- LiAgCl₂ in P4/mmm, (110) surface, 13.3 Å film: HSE06@PBE calculated band gap 2.79 eV
- Bi₂AsSb₃Se₄Te₅, atomically thin sheet: vdW-DF-C09 (remark: doubtful: it includes the strain energy of another functional's geometry) mixing enthalpy ΔH_mix with respect to Bi₃Sb₃Se₄Te₅ and As₃Sb₃Se₄Te₅ in the same 2D structure 7.193 meV atom⁻¹
- tetragonal zircon bismuth orthovanadate in I4₁/amd, (110) surface, 10.3 Å film: HSEsol valence band maximum below the vacuum level 8.60 eV
- Au₅CuSn₆ in P3̄m1, (101̄0) surface, 7.6 Å film: optB88-vdW (remark: doubtful) density of states within about 0.2 eV of the Fermi energy 0.591 states/eV per atom
- BaSrSbVO₆ in Pm: revPBE density of states within about 0.4 eV of the Fermi energy 0.155 states/eV per atom, spin polarization ratio near the Fermi energy 67.71 %, largest atomic spin magnetic moment 0.668 Bohr magnetons
- CdIn in P4/nmm, (110) surface, 8.9 Å film: DFT (PBEsol) ⟨d_NN⟩ 3.125 angstrom, height difference between the highest and lowest nuclei in the film 7.252 angstrom, minimum atomic pair distance r_min 3.039 angstrom
- ZrNb₃ in Cmmm: MACE-MPA-0 (machine-learned potential) volume 19.3 Å³ per atom
- LuCu5 in F-43m, Zn substituting for Cu (6-fold site), 1 in 20: rev-vdW-DF2 density of states within about 0.4 eV of the Fermi energy 0.463 states/eV per atom